First-principles data

At the r²SCAN level, HfNbAg2Ge4 in P4mm (remark: metallic, and in good metals electrons carry most of the heat) shows a bulk over shear modulus of 1.95, a longitudinal sound speed of 4.77 km/s, a transverse sound speed of 2.63 km/s, a mean sound speed of 2.94 km/s, a Debye temperature of 338 K and a minimum lattice thermal conductivity of 0.84 W/(m K).